Simulation summary

We ran r2SCAN on LaIn2 (Imma) and found that its pressure derivative of the highest mode frequency is 4.4 cm-1/GPa, its Grüneisen parameter of the highest-frequency mode is 1.60, its smallest Gruneisen parameter of phonon modes at 50 cm-1 and above is 1.3 and its elastic bulk modulus is 57 GPa.
When InCo2Nb2Sb (No. 122) is calculated with r2SCAN, the pressure derivative of the highest mode frequency is 2.5 cm-1/GPa, the Grüneisen parameter of the highest-frequency mode is 1.45, the smallest Gruneisen parameter of phonon modes at 50 cm-1 and above is 0.95 and the elastic bulk modulus is 167 GPa.
In the lab, Al3Ti (tI8, I4/mmm) shows a bulk modulus of 105.6 GPa (polycrystal, average of single-crystal constants). When Al3Ti (No. 139) is calculated with r2SCAN, the pressure derivative of the highest mode frequency is 5.1 cm-1/GPa, the Grüneisen parameter of the highest-frequency mode is 1.54, the smallest Gruneisen parameter of phonon modes at 50 cm-1 and above is 1.28 and the elastic bulk modulus is 115 GPa.
We ran r2SCAN on AgPS3 (C2/m) and found that its pressure derivative of the highest mode frequency is 8.4 cm-1/GPa, its Grüneisen parameter of the highest-frequency mode is 0.19, its smallest Gruneisen parameter of phonon modes at 50 cm-1 and above is -1.1 and its elastic bulk modulus is 14 GPa.